Calculated properties

Bi14CrO24 (P1)
functional: r2SCAN meta-GGA
n(O 2p) per atom summed over filled states: 5.0
oxygen 2p band centre (filled states only, valence band top at zero): -2.35 eV

MgPd2Ga8 (C2/m)
functional: r2SCAN meta-GGA
interband ε_2 at 0.5 eV: 117
interband ε_2 at 0.75 eV: 77
interband ε_2 at 1 eV: 58
interband ε_2 at 1.25 eV: 50
interband ε_2 at 1.5 eV: 39
interband ε_2 at 2 eV: 29

CaAlAsO (P6_3mc)
functional: r2SCAN meta-GGA
bulk modulus: 74 GPa

La2S6O21 (P-1)
functional: HSE06 hybrid DFT
computed smallest valence-to-conduction band separation at the same k-point: 7.33 eV
computed E_g^SOC: 7.25 eV

Hf2FeAl (P4/mmm)
functional: r2SCAN meta-GGA
interband ε_2 at 0.5 eV: 41
interband ε_2 at 0.75 eV: 45
interband ε_2 at 1 eV: 27
interband ε_2 at 1.25 eV: 23
interband ε_2 at 1.5 eV: 21
interband ε_2 at 2 eV: 25

Ba2Mg4Sn3Bi (P-4m2)
functional: r2SCAN meta-GGA
computed E_g^SOC: 0.00 eV

TaMnIrZn (I-4m2)
functional: r2SCAN meta-GGA
n(Ta 5d) per atom summed over filled states: 4.3
occupied Ta 5d band center relative to the Fermi level: -3.08 eV
n(Mn 3d) per atom summed over filled states: 5.7
occupied Mn 3d band center relative to the Fermi level: -3.07 eV
n(Ir 5d) per atom summed over filled states: 8.0
occupied Ir 5d band center relative to the Fermi level: -3.64 eV

Ho(C2O4)F·4H2O (C2/c)
functional: r²SCAN+rVV10
⟨V_Bader⟩(Ho): 12.5 Å³
⟨V_Bader⟩(H): 2.0 Å³
⟨V_Bader⟩(C): 5.0 Å³
⟨V_Bader⟩(O): 17.0 Å³
⟨V_Bader⟩(F): 14.2 Å³

YAtBr2 (C2/m)
functional: HSE06 hybrid DFT
computed smallest valence-to-conduction band separation at the same k-point: 4.02 eV
computed E_g^SOC: 3.10 eV
computed minimum vertical band gap in the presence of SOC: 3.39 eV

La3Ir2Cu2Ge4 (Immm)
functional: r2SCAN meta-GGA
ΔH_f: -0.8 eV per atom

KTl2F3 (Immm)
functional: r2SCAN meta-GGA
energy separation ΔE to the next valence band: 0.29 eV

CuAm3GeS7 (P6_3)
functional: r2SCAN meta-GGA
occupied Ge 4s band center relative to the Fermi level: -10.30 eV
n(Ge 4p) per atom summed over filled states: 2.1
n(S 3p) per atom summed over filled states: 4.5
occupied S 3p band center relative to the Fermi level: -2.87 eV

Tl3MnPu2Se6 (C2/m)
functional: r²SCAN+rVV10
average partial charge on thallium by Bader partitioning: 0.55 e
average partial charge on manganese by Bader partitioning: 1.20 e
average partial charge on plutonium by Bader partitioning: 1.75 e
average partial charge on selenium by Bader partitioning: -1.06 e

Ca2YbNbO6 (Pc)
functional: r2SCAN meta-GGA
net magnetic moment μ: 0.1 μ_B/atom

TaFe (R-3m)
functional: r2SCAN meta-GGA
Fermi-level DOS including spin-orbit effects: 0.78 per eV per atom
SOC-corrected cohesive energy: 6.16 eV per atom

W3CrB2 (Fmm2)
functional: r2SCAN meta-GGA
average partial charge on tungsten by Bader partitioning: 0.46 e
average partial charge on chromium by Bader partitioning: 0.74 e
average partial charge on boron by Bader partitioning: -1.07 e

Dy(IO3)3·2H2O (P-1)
functional: r²SCAN+rVV10 shifted to the HSE06 gap
remark: 4f levels left out
direct-transition absorption onset at α = 1 × 10⁴ cm⁻¹: 5.22 eV
computed offset of the absorption onset above the band gap: 0.12 eV
direct-transition absorption onset at α = 10 × 10⁴ cm⁻¹: 5.45 eV
direct absorption coefficient at 589 nm: 0.00 per μm
ideal solar conversion efficiency of a 0.5 micron thick PV cell without phonon-assisted absorption: 0.0 %

Ca2CuSn6 (Amm2)
functional: r2SCAN meta-GGA
ρλ figure of merit along the worst transport axis: 70.6 ×10⁻¹⁶ Ω m²

Ag2NpO4 (C2/m)
functional: r2SCAN meta-GGA
ΔE to next VB (same spin): 0.02 eV

Tl2TcCl6 (Fm-3m)
functional: r²SCAN+rVV10
d_NN(Tc–Cl): 2.35 Å
d_NN(Tl–Cl): 3.44 Å

VF3·2H2O (P21/c)
functional: r²SCAN+U+rVV10
E above hull: 0.0 meV/atom
volumetric mass density: 2.65 g cm⁻³

Ca(SCN)2·4H2O (P3_221)
functional: r²SCAN+rVV10 shifted to the HSE06 gap
direct-transition absorption onset at α = 1 × 10⁴ cm⁻¹: 5.71 eV
computed offset of the absorption onset above the band gap: 0.05 eV
direct-transition absorption onset at α = 10 × 10⁴ cm⁻¹: 6.03 eV
direct absorption coefficient at 589 nm: 0.00 per μm
ideal solar conversion efficiency of a 0.5 micron thick PV cell without phonon-assisted absorption: 0.0 %

SrNi (R-3m)
functional: r²SCAN+rVV10
ω_p: 2.76 eV
rms electron group velocity at E_F: 4.46 ×10⁵ m/s
electrical resistivity times electron MFP: 31.3 ×10⁻¹⁶ Ω m²
smallest principal plasma frequency: 2.47 eV
largest intraband plasma frequency: 2.90 eV
ρλ product along the best axis: 26.7 ×10⁻¹⁶ Ω m²

Y2PdAl (Fm-3m)
functional: r2SCAN meta-GGA
real dielectric function ε_1(633 nm): -0.63
imaginary relative permittivity (2nk) at 633 nm: 11

Ba3Ti3O8 (P-1)
functional: r²SCAN+U
elastic tensor component C24: -21.4 GPa
elastic tensor component C25: -3.0 GPa
elastic tensor component C26: 1.7 GPa
elastic tensor component C34: -18.2 GPa
elastic tensor component C35: -2.5 GPa
elastic tensor component C36: 3.8 GPa

Y2MnNiAl4 (Amm2)
functional: r2SCAN meta-GGA
net magnetic moment μ: 0.0 μ_B/atom

TiGaAl (Cmcm)
functional: r2SCAN meta-GGA
mean atomic volume: 16 Å³ per atom

Co3B7O13I (R3c)
functional: r²SCAN+U
computed electronic band gap: 3.5 eV

Hf2Pt (I4/mmm)
functional: r2SCAN meta-GGA
ΔH_f: -0.8 eV per atom

HfTi2Pd4As4 (Pm)
functional: r2SCAN meta-GGA
⟨V_Bader⟩(Hf): 13.5 Å³
⟨V_Bader⟩(Ti): 10.7 Å³
⟨V_Bader⟩(Pd): 17.9 Å³
⟨V_Bader⟩(As): 20.3 Å³

HfCu2Zn10 (Fmmm)
functional: r2SCAN meta-GGA
ρλ figure of merit along the worst transport axis: 18.3 ×10⁻¹⁶ Ω m²

NpOCl2 (Immm)
functional: r²SCAN+rVV10
E above hull: 70 meV/atom
cohesion energy: 5.30 eV per atom
volumetric mass density: 5.65 g cm⁻³
E_form (SOC): -2.703 eV per atom
expt.: NpOCl2 (Pbam): formation enthalpy = -2.665 eV/atom (298 K)